First-principles data

DFT-r2SCAN predicts that a Bi atom occupying a Sn lattice site (site 1 of 2) in HfO8Sn3 [#65] (1 out of 6) has a unit-cell parameter a of 6.823 Å, a b-axis length of 6.825 Å, a c of 6.512 Å, an average nearest-neighbor distance at the 6-coordinate dopant site of 2.210 Å and a relative variation of the volume per atom of 3.294 %.
DFT-PBEsol gives Ca3AsBr3 [Pm-3m] a bulk modulus B of 38 GPa.
RPBE gives the (110) surface of Ni2GeSi [Pmm2] (9.1 Å film) a DOS near EF (about ±0.2 eV) of 0.289 states/eV per atom.
DFT-r2SCAN predicts that HfMoScVW2 [#8] has a density ρ of 11.55 g/cc, a mean distance to the closest neighbouring atom of 2.792 Å, a unit-cell parameter a of 9.174 Å, a b-axis length of 5.356 Å, a c of 5.261 Å and a conventional unit-cell parameter β of 124.8 deg.